hexagonal TaSi2 in P6222, No. 180, Re interstitial defect by optB86b-vdW on r2SCAN geometries (remark: not checked against measurements) → E_sol(Re) vs. bulk Re 4.09 eV
diamond:Si (Fd-3m host, 1.56% Si occupancy of the C sites, 2.8×10²¹ dopants per cm³), non-SOC calculation, ordered array of neutral impurities, host at its undoped r2SCAN lattice constants by TASK on r2SCAN geometries (remark: not checked against measurements) → EV(doped) − EV(undoped) with the host cores aligned 0.125 eV, band-unfolding weight of the VBM state 95 %, projection of the VBM state onto Si 3.1 %, EC(doped) − EC(undoped) with the host cores aligned -0.029 eV, fraction of spectral weight preserved at the conduction band edge 97 %, Si-projected weight of the conduction-band edge 3.6 %
cubic MgZn3Se4 in P-43m, No. 215, Co interstitial defect, ordered alloy by DFT-HSE06 (remark: a lower state may be missing; this method missed its lab check on levels) → ZPL (e⁻ capture at q = +2) 1.88 eV, relaxation energy for electron capture in charge state +2 0.56 eV, free-to-bound emission peak (radiative electron capture, initial q = +2) 1.32 eV, emission FWHM at 300 K for electron capture in charge state +2 0.41 eV
Si2H6 adsorbed on Si-terminated NiSi2(111) precovered with 8.7 Cl per nm², A = 1.15 nm² by rev-vdW-DF2 (remark: this method missed its lab check on clean surfaces; the surface itself rearranges) → adsorbate binding energy (negative = attractive) -0.26 eV, adsorption energy relative to that on the clean surface (positive = destabilized) 0.10 eV
amorphous InGaO_x (In/Ga = 1/5), Ga atom (bonded to 4 O at 1.82 to 1.90 Å) (the higher in coupling of 2 such), non-defective cell, melt-quench realization 7 by LAK on r2SCAN geometries (remark: such values missed their lab check; a learned potential made the glass) → ⁷¹Ga NMR quadrupolar coupling parameter C_Q 22.9 MHz
SiO2(101) surface in the α-cristobalite phase with a silanol number of 4.9 OH/nm² (single silanols), etch step (*O)ZrF3 + H2O(g) → *OH + ZrF3(OH)(g) (H2O breaking the last Zr-O back bond; once the site has reacted with 2 HF; Zr in place of the reacting Si atom; the site also has a dative bond to *OH), in-plane cell area of 1.63 nm² by HSE06-D3(BJ)//r2SCAN+rVV10 → computed thin-slab bandgap (before the etch step, surface states included) 7.63 eV, E_HOMO − E_vac of the slab before reaction -9.45 eV, slab LUMO energy vs. vacuum before the reaction step -1.82 eV, computed HOMO–LUMO gap of the thin slab after the step (including surface states, any gaseous product removed) 7.46 eV, position of the slab's highest occupied electronic level after the step and loss of any gaseous product (vacuum level set to zero) -8.80 eV, slab LUMO energy vs. vacuum after reaction, with any gas-phase product removed -1.34 eV
Eu-substituted polar orthorhombic HfO2 with Eu on 18.8% of cation sites and 4.69% of the O sites vacant to compensate it, relaxed lattice parameters and positions (zero stress), one Hf26Eu6O61 SQS, no configurational averaging by DFT (LDA) (remark: not checked against measurements; the polar phase is strongly distorted; a more distorted form of the stress-free polar phase is lower) → Hill average of the bulk modulus, KH 209 GPa, shear modulus (Voigt–Reuss–Hill average) 84 GPa
Te on S's site beside a vacancy of S in the same plane in free-standing monolayer 2H-MoS2 by rev-vdW-DF2 (remark: a lower bound, as the guest's own compounds aren't counted; not checked against measurements) → E_f(q = 0), Mo-rich, μ_Te = μ(solid Te) 1.24 eV, E_f(q = 0), S-rich, μ_Te = μ(solid Te) 3.91 eV
one adsorbed Ta atom on the bare (10-10) surface of GaN by r2SCAN+rVV10 (remark: this method missed its lab check on metal adatoms; the adatom is metastable, as it's lower once it enters or rearranges the surface) → ΔE_ads from the free atom (negative = exothermic) -6.119 eV
SiGe (space group F-43m) doped with 7.3×10²⁰ cm⁻³ V occupying 3.12% of the Si sublattice, atomically ordered alloy, neutral dopants on a regular lattice, r2SCAN cell of the dopant-free crystal, SOC off by DFT-r2SCAN (remark: not checked against measurements) → centroid of the minority-spin V d resonance in the conduction band, measured from the valence band maximum 2.40 eV, minimum energy of the minority-spin V d band within the conduction band, measured from the valence-band edge 1.57 eV, upper edge of the minority-spin V d resonance in the conduction band relative to the VBM 3.24 eV, occupied fraction of the V d-derived minority-spin level inside the conduction band 0.0 %, fraction on the vanadium atom of the minority-spin V d level in the conduction band 36 %
SiO2/Si(001) interface at a compressive biaxial strain of 1.5%, O atom (bonded to 2 Si at 1.60 to 1.62 Å with an angle of 146°; 3.3 Å from the defect's centre; 4.3 Å into the amorphous SiO2 from the other interface) at interstitial H (charge -1; 5.1 Å into the amorphous SiO2 from the interface) in a stack by PBEsol ΔSCF on HSE06 geometries (remark: atoms' shifts narrowly missed their lab check; one small model of the interface) → O 1s BE shift vs. the same atom without the defect -0.80 eV, O 1s core-level shift in the initial-state approximation, with respect to the same atom in the absence of the defect -0.77 eV, O 1s ΔBE, final-state part (with defect minus without, same atom) -0.03 eV
the aqueous cleavage of the Si-O bond of Si(CH2NH2)(OH)2-OSiH3 (a cluster model of a low-k film or a silane's monolayer) by F⁻, 3 further explicit waters, etchant at 1 mol/L, an alternative to the lowest path found, associative path by ωB97M-V/SMD//B3LYP-D4 (remark: this method missed its lab check) → Δ‡G at 25 °C (greatest increase from the reactants or any preceding local minimum) 60.3 kJ/mol
reaction Sc(Me-amd)Cp2* → Sc(Me-amd)(Cp)* + (Cp)* on Al/Sc-terminated Al3Sc(111), Me-amd: N,N'-dimethylacetamidinate by harmonic transition-state theory on RPBE//rev-vdW-DF2 (remark: no saddle, as the path falls straight to the products) → base-10 logarithm of the per-site reverse rate constant in s⁻¹ at 300 °C and unit coverages -3.9, log10 of the reaction probability per gas-surface collision at 300 °C -20.4
the reaction Ru(C2H5)Cp(CO)2* → Ru(CH3CH)Cp(CO)2* + H* on Ru(10-15) precovered with 8.9 NH per nm², 1.69 nm² cell by harmonic transition-state theory on RPBE//rev-vdW-DF2 (remark: may be too fast, as any rise to the separated fragments isn't counted) → base-10 logarithm of the reaction probability per incident gas molecule at 300 °C, if not blocked by the layer -21.2
Al2SbAs in P-4m2, I on As's site, an ordered alloy by DD-RSH-CAM → nearest-neighbour I–Al distance, charge state +2 2.90 Å, off-center distance of the I dopant, charge state +2 0.00 Å, nearest-neighbour I–Al distance, charge state +1 2.90 Å, off-center distance of the I dopant, charge state +1 0.01 Å
cubic HfC in Fm-3m, No. 225, Sn solute, element-rich limits at μi = μi(pure element) or where a vacancy formation energy reaches zero, other compounds neglected by PBEsol on r2SCAN geometries (remark: the same calculation in r2SCAN missed its lab check; this route is in doubt) → equilibrium Ea for Hf-vacancy-assisted diffusion from the ground-state site, Hf-rich 12.40 eV, equilibrium activation energy for diffusion by the Hf vacancy mechanism, relative to its most stable site (C-rich limit) 11.18 eV